First-principles data

Formula; Symmetry; Case; Theory; Magnetic moment [μB per atom]
Ni₃FeB₄; Amm2; -; DFT-PBE; 0.1
Heusler SnMnNi₂; Fm3̄m; (110) facet, 8.4 Å film; RPBE; 1.1
FeB; Pnma; (001) surface, 7.9 Å film; DFT (LDA); 0.8
NbVO₄; Imm2; -; DFT (r2SCAN); 0.3